{"formula": "hcp Ru(10-10) after random deposition of 4.3 Cl atoms per nm² and a subsequent anneal", "case": "mean of 2 samples, cut with its top layer 0.78 Å above the next, 92 Å² surface cell", "xc": "PBEsol + Boltzmann transport", "remark": "the same calculation in r2SCAN missed its lab check", "surface diffuseness 1 − p (0 = fully specular)": 0.709, "excess resistivity × film thickness per surface, thick-film limit, mean over current directions [μΩ cm nm]": 4.81, "resistivity size-effect coefficient per surface, Δρ × t, thick-film limit, transport along [1-210] [μΩ cm nm]": 6.16, "resistivity size-effect coefficient per surface, Δρ × t, thick-film limit, transport along [0001] [μΩ cm nm]": 3.46}
{"formula": "OsAl(110) surface (CsCl prototype) with one chlorine adatom per simulation cell", "case": "surface unit cell of area 102 Å²", "xc": "r2SCAN + Boltzmann transport", "remark": "this method missed its lab check on pure metals; the bare face reconstructs in this cell", "surface diffuseness 1 − p (0 = fully specular)": 0.678, "excess resistivity × film thickness per surface, thick-film limit, mean over current directions [μΩ cm nm]": 7.42, "resistivity size-effect coefficient per surface, Δρ × t, thick-film limit, transport along [001] [μΩ cm nm]": 3.47, "resistivity size-effect coefficient per surface, Δρ × t, thick-film limit, transport along [1-10] [μΩ cm nm]": 11.37, "diffuse surface scattering cross section per defect [Å²]": 10.1, "defect contribution to resistivity times film thickness, relative to the clean surface and normalized to 1 defect/nm² [μΩ cm nm]": 1.11}